Calculated properties

We ran r2SCAN+D4 on MgPO3 [R-3] and found that its direction-averaged hole mass m_h (harmonic mean) is 2.641 m_e. We ran PBEsol on Mg2PbSiP4 [I-4] and found that its direction-averaged hole mass m_h (harmonic mean) is 0.297 m_e. When ordered ZnS0.2Se0.4Te0.4 [R3m] is calculated with PBEsol, the direction-averaged hole mass m_h (harmonic mean) is 0.201 m_e, the G_Hill is 27.08 GPa, the VRH Young's modulus is 70.50 GPa, the elastic tensor component C11 is 100.9 GPa and the elastic tensor component C12 is 39.77 GPa. We ran PBEsol on ordered Mg0.5Hg0.25Zn0.25Te [Pmm2] and found that its direction-averaged hole mass m_h (harmonic mean) is 0.247 m_e, its G_Hill is 14.19 GPa, its VRH Young's modulus is 38.10 GPa, its Poisson's ratio ν_H in the Hill approximation is 0.343 and its longitudinal sound velocity v_l (polycrystalline) is 3.337 km/s. We ran TASK on AgZnVS4 [I-4] and found that its direction-averaged hole mass m_h (harmonic mean) is 1.041 m_e. When K2OsO2Br3Cl [Fmm2] is calculated with PBEsol (remark: doubtful), the direction-averaged hole mass m_h (harmonic mean) is 1.958 m_e. We ran r²SCAN on Na2TlPBr6 [R-3] and found that its direction-averaged hole mass m_h (harmonic mean) is 0.423 m_e. When RbKAgAs [P21/m] is calculated with r2SCAN+rVV10 (remark: doubtful), the direction-averaged hole mass m_h (harmonic mean) is 3.006 m_e. When Cs2PbCl6 [P-3m1] is calculated with HISS+SOC (remark: doubtful), the direction-averaged hole mass m_h (harmonic mean) is 1.821 m_e. We ran GLLB-SC on ordered Mg0.5Hg0.5S [P-4m2] and found that its direction-averaged hole mass m_h (harmonic mean) is 0.485 m_e. We ran PBEsol on Cs4KNaAt6 [C2/m] (remark: doubtful) and found that its direction-averaged hole mass m_h (harmonic mean) is 1.039 m_e. We ran r2SCAN+rVV10 on Mg2AlNbO6 [Fm-3m] (remark: doubtful) and found that its direction-averaged hole mass m_h (harmonic mean) is 1.376 m_e.